| crystal | case | functional | remark | free-surface segregation energy from an interstitial site in bulk Rh (negative if bound) (solute on the Rh fracture surface) [eV] |
|---|---|---|---|---|
| B at the coincidence interface of Rh(111) with O-terminated α-quartz SiO2(0001) | one solute atom per 0.81 nm², matched at 13:4 surface cells, rotated by 13.9°, SiO2 strained by -1.5% and -1.5% | DFT (r2SCAN) | not checked against measurements; an idealized interface, with no sites tried inside the SiO2; a lower, rearranged form isn't counted; the host has moments that may be an artifact; the fracture surfaces are metastable; the bare oxygen-rich face may have a lower form | -1.54 |